{"compound": "[Hf(OH)2(H2O)6]²⁺ + C6H8O7 = [Hf(C6H6O7)(H2O)5]²⁺ + 3 H2O (aqueous)", "system": "ligand, in any protonation state: citrate", "method": "LC-ωPBE-D3(BJ)/SMD//B3LYP-D4 with no outer waters", "remark": "not checked against measurements, and ωB97M-V/SMD's mean absolute error on binding constants is 8.1 log units", "log10 equilibrium constant (25 °C)": 13.3}
{"compound": "gaseous W(O)H⁻", "system": "triplet, anion of: hydridooxotungsten", "method": "ωB97M-V//ωB97X-D3(BJ)", "Eel(quintet) − Eel(triplet) [eV]": 0.34}
{"compound": "HfCp2Me2 adsorbed on amorphous SiO2 with 4.1 F per nm²", "system": "associative (non-dissociative) adsorption at 0.69 nm⁻²", "method": "HSE06-D3//r²SCAN+rVV10", "remark": "not checked against measurements; one small patch, and a learned potential made the glass; the surface is metastable, as it has a lower form", "adsorption energy E_ads (negative = exothermic) [eV]": -0.83}
{"compound": "hydroxylated monoclinic HfO2(-111) surface (2.3 terminal OH/nm², 2.3 bridging OH/nm²)", "system": "surface O atom (bonded to 3 Hf, and to Hf of the adsorbate; 1.5 Å below the adsorbate-free surface's top heavy atom) beside the adsorbed product of the step O-H* + O-Hf(NMe2)3* → (O)2Hf(NMe2)2* + HNMe2 (earlier: Hf(NMe2)4 binds at O-H and loses NMe2 as HNMe2), θ = 0.76 nm⁻²", "method": "r²SCAN ΔSCF on r²SCAN+rVV10 geometries", "remark": "its lab check passed, but had no case like this; the product may have lower forms", "EB(O 1s) (adsorbate-free surface E_vac = 0, calibrated to one experimental line) [eV]": 535.33, "O 1s binding energy shift relative to the substrate peak [eV]": 0.13, "initial-state contribution to the O 1s core-level shift relative to the substrate peak [eV]": 0.10, "final-state relaxation term in BE(O 1s) − BE(substrate O 1s) [eV]": 0.03}
{"compound": "BCl3/bixbyite-Y2O3(111) (clean surface)", "system": "associative (non-dissociative) adsorption at 0.52 nm⁻²", "method": "ωB97M-V//r²SCAN+rVV10", "remark": "not checked against measurements; at best metastable, as a reacted form is lower in r2SCAN+rVV10", "adsorption energy E_ads (negative = exothermic) [eV]": -3.55}
{"compound": "InGaZnO4 (R3m) with Ta on 25% of the In sites (3.1×10²¹ cm⁻³)", "system": "crystal with Ga and Zn in separate layers, periodic array of neutral dopants, at the undoped r2SCAN lattice, no spin-orbit coupling", "method": "TASK on r²SCAN geometries", "remark": "not checked against measurements; dopant states pin the Fermi level, so the carrier count is an estimate", "rigid-band Fermi level above the CBM of the pristine host at the same electron density [eV]": 1.690, "electronic density of states at EF from the undoped band structure, rigidly filled with the same number of conduction electrons [per eV per cm³]": 2.8e+21}
{"compound": "gas-phase reaction SnEt2 → SnHEt + C2H4", "method": "ωB97M(2)//PBE0-D3(BJ)", "remark": "not checked against measurements; the saddle lies below the separated products", "one-step enthalpy of the transition state relative to the reactants at 298 K [kJ mol⁻¹]": 85.4}
{"compound": "alpha-aluminum oxide", "system": "copper interstitial defect (Cu_i), global-minimum configuration found for each charge state", "method": "DD-r²SCAN", "remark": "the supercell may bias an open shell's anisotropy; not checked against measurements", "linear strain dependence of the formation energy under in-plane biaxial tension on (001), defect charge +2, Fermi level pinned at the valence band edge [meV/%]": 21, "dE_f/dε for uniaxial stress ∥ [100] (ε > 0 in tension, q = +2, EF = E_VBM, min. over orientations) [meV/%]": -6, "max. dE_f/dε over orientations (uniaxial stress ∥ [100], tensile ε > 0, q = +2, EF = E_VBM) [meV/%]": 31}
{"compound": "atomic F overlayer on Si-terminated TiSi2(111), Strukturbericht type C54", "system": "simulation cell of 1.36 nm² in the surface plane", "method": "rev-vdW-DF2", "remark": "the surface itself rearranges; may be far too high, as forms that rebuild the surface were set aside", "work function of the adsorbate-covered surface at 15.4 per nm² [eV]": 6.30, "mean Bader partial charge summed over each adsorbate, at 15.4 adsorbates per square nanometer [e]": -0.84, "work function of the adsorbate-covered surface at 17.6 per nm² [eV]": 6.25, "mean Bader partial charge summed over each adsorbate, at 17.6 adsorbates per square nanometer [e]": -0.82}
{"compound": "cyclo[C(CH2CH3)CH2CH2CH2CH2CH] adsorbed on Ru(0001)", "method": "RPBE//rev-vdW-DF2", "remark": "the same calculation in rev-vdW-DF2 missed its lab check", "E_ads (negative if bound) [eV]": 0.44, "E_f (vs. CH4(g), H2(g)) [eV]": 7.94}
{"compound": "gas-phase ion-pair formation e⁻ + MeCp → C6H6⁺ (SMILES CC1=CC=C[C]1) + H⁻ + e⁻", "system": "parent molecule: methylcyclopentadienyl radical", "method": "CCSD(T)//ωB97X-D3(BJ)", "remark": "not checked against measurements; a ground state's spin is unsure", "thermodynamic threshold (T = 0 K) [eV]": 12.36}
{"compound": "Ti(CH3)Cl3/Al(CH3)3/H2 thermal ALD process for TiAl on Al-terminated γ-TiAl(110)", "system": "doses: 10 Pa for 2 s then 100 Pa for 10 s then 100 Pa for 10 s, with 5 s purges", "method": "a mean-field microkinetic model on rev-vdW-DF2 (worse than guessing on published processes)", "remark": "this model missed its lab check; growth from the precursor alone may be false; the model has no sink for the precursor's carbon, so any that stays limits growth; saturation is unsure, as dense layers rebuild the surface; no growth of TiAl, with solid TiC favoured; that may be false, as this functional puts deposition too far uphill; the precursor alone deposits more if its residues can form a compound", "net GPC (Al, 200 °C) [atoms/nm²]": 0.00, "net GPC (Ti, 200 °C) [atoms/nm²]": 0.00}
{"compound": "gas-phase protolysis Cu(Me-amd) + N2H4 → Cu(NH2NH) + HMe-amd", "system": "HMe-amd: N,N'-dimethylacetamidine, Me-amd: N,N'-dimethylacetamidinate", "method": "PBE0-D3(BJ)//ωB97X-D3(BJ)", "remark": "the same calculation in ωB97M-V missed its lab check on transition metals' reaction enthalpies", "298 K reaction enthalpy [kJ mol⁻¹]": 61.5}
{"compound": "H-terminated Si(100)-(2×1) (one H per dimer atom)", "system": "O atom (in C8H11O2Si; bonded to C and Si; one of 2 alike) of the adsorbed product of the step Si-H* + SiPh(OMe)3 → Si-SiPh(OMe)2* + MeOH, θ = 0.85 nm⁻²", "method": "r²SCAN ΔSCF on r²SCAN+rVV10 geometries", "remark": "not checked against measurements; the product may have lower forms", "core-level O 1s binding-energy shift (relative to O bonded to C and Si in gaseous SiPh(OMe)3) [eV]": -1.05, "initial-state part of the O 1s shift (relative to O bonded to C and Si in gaseous SiPh(OMe)3) [eV]": 0.56, "final-state (screening) part of the O 1s shift (relative to O bonded to C and Si in gaseous SiPh(OMe)3) [eV]": -1.61}
{"compound": "clean Mo(110) surface", "system": "reaction [C5H7O2]* + Ru(tmm)(CO)3 → [C5H7O2]Ru(tmm)(CO)2* + CO (Ru(tmm)(CO)3 = tricarbonyl(trimethylenemethane)ruthenium) at a full inhibitor layer of acetylacetone (enol) (bound by Hacac → C5H7O2* + ½ H2; 3.3 per nm²), lateral cell area: 1.54 nm²", "method": "r²SCAN+rVV10", "remark": "an unconfirmed saddle", "interatomic distance between the reacting ruthenium and oxygen atoms at the transition state [Å]": 2.78, "interatomic distance between the reacting ruthenium and carbon atoms at the transition state [Å]": 2.68}
{"compound": "wz-AlN with a cation-site B concentration of 20.8%", "system": "cell and ions relaxed to zero stress, single Al38B10N48 SQS cell", "method": "r²SCAN", "piezoelectrically stiffened longitudinal sound velocity along the c axis [km s⁻¹]": 11.14}
{"compound": "beta-Si3N4", "space_group": "P63/m", "system": "C on Si's site next to P on Si's site, charge +1, Cs symmetry, local vibrational mode: the 5th highest of 5, in a phonon gap", "method": "r²SCAN", "remark": "its lab check passed, but had no case like this", "wave number within the harmonic approximation [cm-1]": 799, "harmonic frequency with ¹³C substituted for ¹²C at the defect C atom [cm-1]": 798}
{"compound": "reaction HCl* → Cl* + H* on Al-terminated θ-CuAl2(001) precovered with 5.5 Cl per nm²", "system": "simulation cell of 1.46 nm² in the surface plane", "method": "RPBE//rev-vdW-DF2", "remark": "not checked against measurements; an adsorbed state may be short-lived", "surface reaction energy ΔE, each adsorbate in its own cell [eV]": -0.58}
{"compound": "O-covered Al(111) at a coverage of 10.9 O atoms/nm², starting from the clean surface", "system": "reaction H2O(g) → O(surface) + H2(g), lateral cell area of 0.83 nm²", "method": "r²SCAN+rVV10", "remark": "this method missed its lab check", "mean energy of reaction for building up this coverage from zero [eV]": -2.50}
{"compound": "polar orthorhombic ZrO2 (space group 29) with cation-site Mg at 3.12% and compensating O vacancies on 1.56% of the O sublattice", "system": "epitaxially strained to the (001) plane of the polar phase at -3% biaxial strain, in its own lowest-energy orientation, single Zr31MgO63 SQS", "method": "HSE06 on r²SCAN+rVV10 geometries", "remark": "not checked against measurements", "calculated E_gap (counting any defect levels) [eV]": 5.20}
{"compound": "interstitial H in amorphous InGaZnO4 of low density (4.75 g/cm³)", "system": "168-atom sample no. 3", "method": "HISS + transition-state theory with r²SCAN prefactors", "remark": "a learned potential made the glass; the activation energy is too high, to judge by measurements", "lg(D / cm² s⁻¹) at 100 °C for q = +1": -25.6, "lg(D / cm² s⁻¹) at 200 °C for q = +1": -20.6, "lg(D / cm² s⁻¹) at 300 °C for q = +1": -17.3, "lg(D / cm² s⁻¹) at 400 °C for q = +1": -15.0}
{"compound": "the Sc adatom on Al-terminated L12 Al3Sc(210)", "system": "ideal cut, lowest-energy termination", "method": "r²SCAN", "remark": "not checked against measurements; a lower path may exist; uses lower magnetic states in which it wasn't relaxed; this ideal face wouldn't be stable in equilibrium", "Vineyard attempt frequency across [001] [THz]": 30, "absolute value of the imaginary vibrational frequency at the transition state, across [001] [THz]": 1.8}
{"compound": "interstitial carbon at the (114)/[1-10] symmetric tilt boundary in WSi2 (C11b structure)", "system": "ground-state solute position, one solute per 0.82 nm² of boundary", "method": "r²SCAN", "shortest C–Si interatomic distance involving the solute [Å]": 1.86, "shortest C–W interatomic distance involving the solute [Å]": 2.21, "QTAIM charge of the C solute [e]": -2.44, "carbon solute atomic volume from Voronoi analysis [Å3]": 9.6}
{"compound": "clean W(110) surface", "system": "reaction [C2H5S]* + Hf(NMe2)4 → NMe2* + [C2H5S]Hf(NMe2)3 (Hf(NMe2)4 = tetrakis(dimethylamido)hafnium) at a full inhibitor layer of diethyl sulfide (bound by Et2S → C2H5S* + C2H5*; 2.7 per nm²), lateral cell area: 1.48 nm²", "method": "optB88-vdW//r²SCAN+rVV10", "remark": "not checked against measurements", "energy of the adsorbed products relative to the separated reactants [eV]": 1.33, "ΔEr for non-interacting reactants going to non-interacting products [eV]": 2.01}
{"compound": "CH2CHCH2 adsorbed on Ir(111)", "method": "RPBE//rev-vdW-DF2", "remark": "the same calculation in rev-vdW-DF2 missed its lab check", "E_f (vs. CH4(g), H2(g)) [eV]": 2.87}
{"compound": "Ag-substituted NbSi2(10-12) (Si-terminated, one Si → Ag, site depth 1.9 Å)", "method": "RPBE on rescaled rev-vdW-DF2 geometries", "remark": "the same calculation in rev-vdW-DF2 missed its lab check on pure metals", "reaction energy ΔE for host + Ag(s) → Ag-substituted host + Si(s) [eV]": 2.54, "energy change on moving the impurity to this site from an equivalent site 4.1 Å below the surface [eV]": 0.05}
{"compound": "bare TiN(100)", "system": "C atom (bonded to 2 N, and to Ti of the surface) of intact adsorbed 1,3-dimethylimidazol-2-ylidene, coverage 0.86 per nm²", "method": "r²SCAN on r²SCAN+rVV10 geometries", "net Bader charge of the carbon atom in the ground state [e]": 0.74}
{"compound": "two-atom system of uncharged B and Mo in free space", "system": "lowest state found, φ defined by V(r) = (Z_1Z_2e²/4πε_0r)φ(r)", "method": "scalar-relativistic r²SCAN", "remark": "not checked against measurements", "screening function at r = 0.9 Å": 0.0169, "screening function at r = 1 Å": 0.0109, "screening function at r = 1.1 Å": 0.00687, "screening function at r = 1.2 Å": 0.00416, "screening function at r = 1.3 Å": 0.00222, "screening function at r = 1.4 Å": 0.000841}
{"compound": "amorphous InGaZnO_x (In/Ga/Zn molar ratio 10/1/1)", "system": "O atom (bonded to 4 In at 2.16 to 2.29 Å), defect-free, melt-quenched sample 1", "method": "r²SCAN with semicore states", "remark": "such values missed their lab check; a learned potential made the glass", "¹⁷O C_Q [MHz]": -1.70}
{"compound": "a Ga dangling bond (backed by three N) with added H near the interface of SiO2 on GaN(1-100)", "system": "0.6 Å into the GaN from interface 1", "method": "HSE", "remark": "one site in one model; the passivant doesn't stay bonded at the defect; the defect moves or rebonds away from this site", "net spin magnetic moment in charge state +1 [μ_B]": 1, "largest atomic Hirshfeld spin population, on Ga, charge state +1 [μ_B]": 0.53}
{"compound": "wurtzite AlN", "space_group": "P63mc", "system": "Y on Al's site, neutral", "method": "r²SCAN", "distance of the yttrium atom from its nominal lattice position [Å]": 0.06}
{"compound": "solution-phase reaction H2O + Si2H6 → SiH2(OH)(SiH3) + H2 (solvent: water)", "system": "1 M undissociated species in pure water, implicit solvent only", "method": "r²SCAN-D4/SMD//B3LYP-D4", "remark": "checked against only a few measurements", "ΔrG(25 °C) [kJ mol⁻¹]": -51.8}